Calculated properties

## low-density non-crystalline InGaZnO4 (mass density 4.75 g/cm³), H atom (neighbours Ga at 1.56 Å (which has 3 O); nearest O at 2.77 and 2.97 Å) at an O vacancy holding one H (charge 0; as H on metal; the missing O was bonded to 1 Ga and 2 Zn; nearest metals Ga at 1.7 Å, Zn at 2.8 Å, Zn at 2.8 Å, In at 3.0 Å and In at 3.6 Å)
r²SCAN results
remark: a learned potential made the glass; this form is never the stable one in HSE06
local s spin magnetization inside the PAW sphere: 0.004 electrons